Calculated properties

## Co₂BeSi (Fm-3m)
linear response in LDA results
largest Stoner product: 0.64